formula  symmetry  system  theory  theoretical electronic band gap [eV]
CaCdH2O2F2  Pm, monoclinic  -  HISS  5.99
CaYPS  R3m, rhombohedral  -  HSE06  1.27
Al5PBi2Sb2  R3m  +1.6% biaxial strain in the (0001) plane  HISS  0.73
Sn3S2Te  P-3m1, trigonal  in the Pb3S2Te lattice  LDA  0.00
ordered SnS0.25Se0.25Te0.5  R3m, rhombohedral  -  HSE03  0.28
Lu2Si2S7  C2/m, monoclinic  -  HSE06  2.55
MgZn2Se3  P3m1, trigonal  -  HSE06  2.64
AlGa3N2Sb2  P3m1  -  LAK  0.00